DFT results

crystal & space group & theory & remark & top zone-centre optical mode [cm⁻¹] \\
\hline
tetragonal Hf2ZrNbN4 & I-4m2 & SevenNet-l3i5 (machine-learned potential) & without LO-TO splitting & 499 \\
trigonal WMoBSi & P3m1 & DFT-PBEsol & without LO-TO splitting & 685 \\